{"formula": "Na2PtS2", "sg": "Cmc2_1, No. 36", "xc": "r²SCAN", "rms displacement along one axis at 298 K (Na) [Å]": 0.142, "rms displacement along one axis at 298 K (Pt) [Å]": 0.087, "rms displacement along one axis at 298 K (S) [Å]": 0.102}
{"formula": "NiPS", "sg": "P213", "xc": "r²SCAN", "rms displacement along one axis at 298 K (Ni) [Å]": 0.068, "rms displacement along one axis at 298 K (P) [Å]": 0.070, "rms displacement along one axis at 298 K (S) [Å]": 0.070}
{"formula": "Ca3Ni2O7", "sg": "Cmc2_1, No. 36", "xc": "r2SCAN+U", "rms displacement along one axis at 298 K (Ca) [Å]": 0.084, "rms displacement along one axis at 298 K (Ni) [Å]": 0.060, "rms displacement along one axis at 298 K (O) [Å]": 0.089}
{"formula": "MgIn2GeN4", "sg": "I-42m, No. 121", "xc": "r²SCAN", "rms displacement along one axis at 298 K (Mg) [Å]": 0.075, "rms displacement along one axis at 298 K (In) [Å]": 0.068, "rms displacement along one axis at 298 K (Ge) [Å]": 0.060, "rms displacement along one axis at 298 K (N) [Å]": 0.072}
{"formula": "Ba2InO3Br", "sg": "P4/nmm, No. 129", "xc": "r²SCAN", "rms displacement along one axis at 298 K (Ba) [Å]": 0.096, "rms displacement along one axis at 298 K (In) [Å]": 0.075, "rms displacement along one axis at 298 K (O) [Å]": 0.119, "rms displacement along one axis at 298 K (Br) [Å]": 0.113}
{"formula": "samarium oxyfluoride (SmOF)", "sg": "Pnma, No. 62", "xc": "r²SCAN", "rms displacement along one axis at 298 K (Sm) [Å]": 0.070, "rms displacement along one axis at 298 K (O) [Å]": 0.080, "rms displacement along one axis at 298 K (F) [Å]": 0.114}
{"formula": "horváthite-(Y) (NaY(CO3)F2)", "xc": "r²SCAN", "rms displacement along one axis at 298 K (Na) [Å]": 0.130, "rms displacement along one axis at 298 K (Y) [Å]": 0.075, "rms displacement along one axis at 298 K (C) [Å]": 0.096, "rms displacement along one axis at 298 K (O) [Å]": 0.133, "rms displacement along one axis at 298 K (F) [Å]": 0.108}
{"formula": "BaV10O15", "sg": "Cmce, No. 64", "xc": "r2SCAN+U", "rms displacement along one axis at 298 K (Ba) [Å]": 0.094, "rms displacement along one axis at 298 K (V) [Å]": 0.059, "rms displacement along one axis at 298 K (O) [Å]": 0.068}
{"formula": "ZnGa2SiAs4", "sg": "I-42m, No. 121", "xc": "r²SCAN", "rms displacement along one axis at 298 K (Zn) [Å]": 0.101, "rms displacement along one axis at 298 K (Ga) [Å]": 0.091, "rms displacement along one axis at 298 K (Si) [Å]": 0.082, "rms displacement along one axis at 298 K (As) [Å]": 0.083}
{"formula": "Zr3Ni4Bi4", "sg": "I-42m, No. 121", "xc": "r²SCAN", "rms displacement along one axis at 298 K (Zr) [Å]": 0.068, "rms displacement along one axis at 298 K (Ni) [Å]": 0.076, "rms displacement along one axis at 298 K (Bi) [Å]": 0.074}
{"formula": "BaSr3O4", "sg": "Cmmm, No. 65", "xc": "r²SCAN", "rms displacement along one axis at 298 K (Ba) [Å]": 0.083, "rms displacement along one axis at 298 K (Sr) [Å]": 0.082, "rms displacement along one axis at 298 K (O) [Å]": 0.095}
{"formula": "BaNiGe", "sg": "Pnma, No. 62", "xc": "r²SCAN", "rms displacement along one axis at 298 K (Ba) [Å]": 0.119, "rms displacement along one axis at 298 K (Ni) [Å]": 0.102, "rms displacement along one axis at 298 K (Ge) [Å]": 0.108}
{"formula": "Sr2Ti4O9F2", "sg": "C2/m", "xc": "r²SCAN", "rms displacement along one axis at 298 K (Sr) [Å]": 0.099, "rms displacement along one axis at 298 K (Ti) [Å]": 0.067, "rms displacement along one axis at 298 K (O) [Å]": 0.092, "rms displacement along one axis at 298 K (F) [Å]": 0.100}
{"formula": "K6Pb2O5", "sg": "P-1", "xc": "r²SCAN", "rms displacement along one axis at 298 K (K) [Å]": 0.143, "rms displacement along one axis at 298 K (Pb) [Å]": 0.116, "rms displacement along one axis at 298 K (O) [Å]": 0.131}
{"formula": "Ag3VSe3S", "sg": "R3m, No. 160", "xc": "r2SCAN+rVV10", "rms displacement along one axis at 298 K (Ag) [Å]": 0.199, "rms displacement along one axis at 298 K (V) [Å]": 0.124, "rms displacement along one axis at 298 K (Se) [Å]": 0.162, "rms displacement along one axis at 298 K (S) [Å]": 0.157}
{"formula": "Sr2TiO4", "sg": "P21/c", "xc": "r²SCAN", "rms displacement along one axis at 298 K (Sr) [Å]": 0.089, "rms displacement along one axis at 298 K (Ti) [Å]": 0.073, "rms displacement along one axis at 298 K (O) [Å]": 0.105}
{"formula": "La2ZnNiO6", "sg": "R-3, No. 148", "xc": "r2SCAN+U", "rms displacement along one axis at 298 K (La) [Å]": 0.073, "rms displacement along one axis at 298 K (Zn) [Å]": 0.067, "rms displacement along one axis at 298 K (Ni) [Å]": 0.054, "rms displacement along one axis at 298 K (O) [Å]": 0.091}
{"formula": "KNaThF6", "sg": "P-3, No. 147", "xc": "r²SCAN", "rms displacement along one axis at 298 K (K) [Å]": 0.123, "rms displacement along one axis at 298 K (Na) [Å]": 0.141, "rms displacement along one axis at 298 K (Th) [Å]": 0.083, "rms displacement along one axis at 298 K (F) [Å]": 0.119}
{"formula": "beta-indium iodate", "xc": "r2SCAN+rVV10", "rms displacement along one axis at 298 K (In) [Å]": 0.099, "rms displacement along one axis at 298 K (I) [Å]": 0.109, "rms displacement along one axis at 298 K (O) [Å]": 0.131}
{"formula": "Cs2Li2TiO4", "sg": "P-1, No. 2", "xc": "r²SCAN", "rms displacement along one axis at 298 K (Cs) [Å]": 0.140, "rms displacement along one axis at 298 K (Li) [Å]": 0.125, "rms displacement along one axis at 298 K (Ti) [Å]": 0.093, "rms displacement along one axis at 298 K (O) [Å]": 0.123}
{"formula": "Bi2CoMnO6", "sg": "C2/c, No. 15", "xc": "r2SCAN+U", "rms displacement along one axis at 298 K (Bi) [Å]": 0.078, "rms displacement along one axis at 298 K (Co) [Å]": 0.071, "rms displacement along one axis at 298 K (Mn) [Å]": 0.059, "rms displacement along one axis at 298 K (O) [Å]": 0.087}
{"formula": "CoHfF6", "sg": "R-3, No. 148", "xc": "r2SCAN+U", "rms displacement along one axis at 298 K (Co) [Å]": 0.091, "rms displacement along one axis at 298 K (Hf) [Å]": 0.087, "rms displacement along one axis at 298 K (F) [Å]": 0.134}
{"formula": "CaMg2Sb2", "sg": "P-3m1, No. 164", "xc": "r2SCAN+rVV10", "rms displacement along one axis at 298 K (Ca) [Å]": 0.111, "rms displacement along one axis at 298 K (Mg) [Å]": 0.109, "rms displacement along one axis at 298 K (Sb) [Å]": 0.095}
{"formula": "Y2O2(SO4)", "sg": "C2/c", "xc": "r²SCAN", "rms displacement along one axis at 298 K (Y) [Å]": 0.071, "rms displacement along one axis at 298 K (S) [Å]": 0.070, "rms displacement along one axis at 298 K (O) [Å]": 0.090}
{"formula": "cesium dichloroiodide (CsICl2)", "sg": "R-3m, No. 166", "xc": "r2SCAN+rVV10", "rms displacement along one axis at 298 K (Cs) [Å]": 0.174, "rms displacement along one axis at 298 K (I) [Å]": 0.146, "rms displacement along one axis at 298 K (Cl) [Å]": 0.172}
{"formula": "Hf5CuSb3", "sg": "P6_3/mcm, No. 193", "xc": "r²SCAN", "rms displacement along one axis at 298 K (Hf) [Å]": 0.070, "rms displacement along one axis at 298 K (Cu) [Å]": 0.085, "rms displacement along one axis at 298 K (Sb) [Å]": 0.070}
{"formula": "Cs2Rb3KI6", "sg": "C2/m, No. 12", "xc": "r2SCAN+rVV10", "rms displacement along one axis at 298 K (Cs) [Å]": 0.192, "rms displacement along one axis at 298 K (Rb) [Å]": 0.195, "rms displacement along one axis at 298 K (K) [Å]": 0.205, "rms displacement along one axis at 298 K (I) [Å]": 0.197}
{"formula": "Ti2CN", "sg": "P4/mmm, No. 123", "xc": "r²SCAN", "rms displacement along one axis at 298 K (Ti) [Å]": 0.055, "rms displacement along one axis at 298 K (C) [Å]": 0.057, "rms displacement along one axis at 298 K (N) [Å]": 0.058}
{"formula": "γ-Na2UF6", "xc": "r2SCAN+U", "rms displacement along one axis at 298 K (Na) [Å]": 0.129, "rms displacement along one axis at 298 K (U) [Å]": 0.082, "rms displacement along one axis at 298 K (F) [Å]": 0.128}
{"formula": "LiNbO3-type magnesium metastannate", "xc": "r²SCAN", "rms displacement along one axis at 298 K (Mg) [Å]": 0.069, "rms displacement along one axis at 298 K (Sn) [Å]": 0.053, "rms displacement along one axis at 298 K (O) [Å]": 0.069}
{"formula": "Y4GeO8", "sg": "Pnma, No. 62", "xc": "r²SCAN", "rms displacement along one axis at 298 K (Y) [Å]": 0.068, "rms displacement along one axis at 298 K (Ge) [Å]": 0.065, "rms displacement along one axis at 298 K (O) [Å]": 0.086}
{"formula": "inverse perovskite Sc3InN", "xc": "r²SCAN", "rms displacement along one axis at 298 K (Sc) [Å]": 0.070, "rms displacement along one axis at 298 K (In) [Å]": 0.072, "rms displacement along one axis at 298 K (N) [Å]": 0.067}